DFT results

With r²SCAN, we obtain for InGaS3 [P61] (at 600 K) an intragranular κ_lat along the a axis (grain size 100 nm) of 0.99 W/(m·K), a lattice thermal conductivity along the b axis within a single 100 nm grain of 0.99 W/(m·K) and a c-axis κph within one 100 nm crystallite of 1.3 W/(m·K).
With r2SCAN+U, we obtain for Ca2Mo3O8 [P6_3mc, no. 186] (at T = 600 K) an intragranular κ_lat along the a axis (grain size 100 nm) of 3.2 W/(m·K), a lattice thermal conductivity along the b axis within a single 100 nm grain of 3.2 W/(m·K) and a c-axis κph within one 100 nm crystallite of 1.8 W/(m·K).
Calculations on MnHfF6 [R-3, no. 148] (at T = 300 K) with r2SCAN+U yield an intragranular κ_lat along the a axis (grain size 100 nm) of 1.6 W/(m·K), a lattice thermal conductivity along the b axis within a single 100 nm grain of 1.6 W/(m·K) and a c-axis κph within one 100 nm crystallite of 1.8 W/(m·K).
Calculations on AgPN2 [I-42d, no. 122] (at T = 300 K) with r²SCAN yield an intragranular κ_lat along the a axis (grain size 100 nm) of 8.1 W/(m·K), a lattice thermal conductivity along the b axis within a single 100 nm grain of 8.1 W/(m·K) and a c-axis κph within one 100 nm crystallite of 7.7 W/(m·K).
With r²SCAN, we obtain for LiBa2B5O10 [P2_1/m, no. 11] (at T = 600 K) an intragranular κ_lat along the a axis (grain size 100 nm) of 1.9 W/(m·K), a lattice thermal conductivity along the b axis within a single 100 nm grain of 0.88 W/(m·K) and a c-axis κph within one 100 nm crystallite of 0.98 W/(m·K).
With r²SCAN, we obtain for Ca4CeN4 [C2/m] (at 600 K) an intragranular κ_lat along the a axis (grain size 100 nm) of 1.6 W/(m·K), a lattice thermal conductivity along the b axis within a single 100 nm grain of 2.6 W/(m·K) and a c-axis κph within one 100 nm crystallite of 1.5 W/(m·K).
With r²SCAN, we obtain for BaNdCuO2(BO3) [P4bm, no. 100] (at T = 600 K) an intragranular κ_lat along the a axis (grain size 100 nm) of 1.9 W/(m·K), a lattice thermal conductivity along the b axis within a single 100 nm grain of 1.9 W/(m·K) and a c-axis κph within one 100 nm crystallite of 0.90 W/(m·K).
Calculations on HgCdSe2 [P-4m2, no. 115] (at T = 300 K) with r2SCAN+rVV10 yield an intragranular κ_lat along the a axis (grain size 100 nm) of 0.71 W/(m·K), a lattice thermal conductivity along the b axis within a single 100 nm grain of 0.71 W/(m·K) and a c-axis κph within one 100 nm crystallite of 0.49 W/(m·K).